Calculated properties

a single Rh adatom at an A-type step on Rh(111) with Co in every other edge site was studied in RPBE (remark: the same calculation in r2SCAN+rVV10 missed its lab check on barriers; the added element's arrangement is assumed), where its hopping barrier on the upper terrace equals 0.185 eV, its hopping barrier along the step's foot equals 0.752 eV, its barrier for descending the step by a hop, from its upper edge equals 0.557 eV, its Ehrlich-Schwoebel barrier by a hop (descent saddle less terrace saddle) equals 0.207 eV, its barrier for descending the step by exchange, from its upper edge equals 0.236 eV and its Ehrlich-Schwoebel barrier by exchange (descent saddle less terrace saddle) equals -0.115 eV. an Ni monomer at a B step, the kind with triangular microfacets, on Ni(111) was studied in RPBE (remark: the same calculation in r2SCAN+rVV10 missed its lab check on barriers), where its hopping barrier on the upper terrace equals 0.105 eV, its hopping barrier along the step's foot equals 0.362 eV, its barrier for descending the step by a hop, from its upper edge equals 0.649 eV, its Ehrlich-Schwoebel barrier by a hop (descent saddle less terrace saddle) equals 0.535 eV, its barrier for descending the step by exchange, from its upper edge equals 0.269 eV and its Ehrlich-Schwoebel barrier by exchange (descent saddle less terrace saddle) equals 0.155 eV. a single Rh atom adsorbed at a close-packed step of Mo(110) was studied in RPBE (remark: the same calculation in r2SCAN+rVV10 missed its lab check on barriers), where its hopping barrier on the upper terrace equals 0.662 eV, its hopping barrier along the step's foot equals 0.444 eV, its barrier for descending the step by a hop, from its upper edge equals 0.988 eV, its Ehrlich-Schwoebel barrier by a hop (descent saddle less terrace saddle) equals 0.566 eV, its barrier for descending the step by exchange, from its upper edge equals 0.989 eV and its Ehrlich-Schwoebel barrier by exchange (descent saddle less terrace saddle) equals 0.566 eV. a single Ir adatom at a B-type step on Ir(111) with 50% Mn in the edge row, at every other site was studied in r2SCAN+rVV10 (remark: this method missed its lab check on barriers; the adatom is metastable, as it's lower once it enters or rearranges the surface; the added element's arrangement is assumed), where its hopping barrier on the upper terrace equals 0.351 eV, its hopping barrier along the step's foot equals 0.775 eV, its barrier for descending the step by a hop, from its upper edge equals 1.094 eV, its Ehrlich-Schwoebel barrier by a hop (descent saddle less terrace saddle) equals 0.468 eV, its barrier for descending the step by exchange, from its upper edge equals 0.317 eV and its Ehrlich-Schwoebel barrier by exchange (descent saddle less terrace saddle) equals -0.309 eV. Within GGA-PBEsol, a single Co adatom at a type-A step edge (square microfacet) of Al(111) (remark: the same calculation in r2SCAN+rVV10 missed its lab check on barriers; the adatom is metastable, as it's lower once it enters or rearranges the surface) is found to have a hopping barrier on the upper terrace of 0.233 eV, a hopping barrier along the step's foot of 0.955 eV, a barrier for descending the step by a hop, from its upper edge of 1.201 eV, a Ehrlich-Schwoebel barrier by a hop (descent saddle less terrace saddle) of 0.968 eV, a barrier for descending the step by exchange, from its upper edge of 0.261 eV and a Ehrlich-Schwoebel barrier by exchange (descent saddle less terrace saddle) of 0.028 eV. an Cu adatom at a close-packed step on Cu(100) with Si at alternate step-edge sites was studied in r2SCAN+rVV10 (remark: this method missed its lab check on barriers; the added element's arrangement is assumed), where its hopping barrier on the upper terrace equals 0.635 eV, its hopping barrier along the step's foot equals 0.430 eV, its barrier for descending the step by a hop, from its upper edge equals 0.666 eV, its Ehrlich-Schwoebel barrier by a hop (descent saddle less terrace saddle) equals 0.041 eV, its barrier for descending the step by exchange, from its upper edge equals 0.523 eV and its Ehrlich-Schwoebel barrier by exchange (descent saddle less terrace saddle) equals -0.102 eV. a single Ru adatom at a B step (with a triangular microfacet), with In in every third site of its edge, of Ru(0001) was studied in RPBE (remark: the same calculation in r2SCAN+rVV10 missed its lab check on barriers; the adatom is metastable, as it's lower once it enters or rearranges the surface; functionals disagree on its spin; the added element's arrangement is assumed), where its hopping barrier on the upper terrace equals 0.774 eV, its hopping barrier along the step's foot equals 1.030 eV, its barrier for descending the step by a hop, from its upper edge equals 0.731 eV, its Ehrlich-Schwoebel barrier by a hop (descent saddle less terrace saddle) equals 0.284 eV, its barrier for descending the step by exchange, from its upper edge equals 0.282 eV and its Ehrlich-Schwoebel barrier by exchange (descent saddle less terrace saddle) equals -0.165 eV. a single Cu adatom at a close-packed step of Ag(100) was studied in RPBE (remark: the same calculation in r2SCAN+rVV10 missed its lab check on barriers), where its hopping barrier on the upper terrace equals 0.525 eV, its hopping barrier along the step's foot equals 0.341 eV, its barrier for descending the step by a hop, from its upper edge equals 0.601 eV, its Ehrlich-Schwoebel barrier by a hop (descent saddle less terrace saddle) equals 0.112 eV, its barrier for descending the step by exchange, from its upper edge equals 0.284 eV and its Ehrlich-Schwoebel barrier by exchange (descent saddle less terrace saddle) equals -0.204 eV. a single Cu adatom at a type-A step edge (square microfacet) of Pt(111) was studied in GGA-PBEsol (remark: the same calculation in r2SCAN+rVV10 missed its lab check on barriers), where its hopping barrier on the upper terrace equals 0.195 eV, its hopping barrier along the step's foot equals 0.650 eV, its barrier for descending the step by a hop, from its upper edge equals 0.310 eV, its Ehrlich-Schwoebel barrier by a hop (descent saddle less terrace saddle) equals 0.035 eV, its barrier for descending the step by exchange, from its upper edge equals 0.646 eV and its Ehrlich-Schwoebel barrier by exchange (descent saddle less terrace saddle) equals 0.371 eV.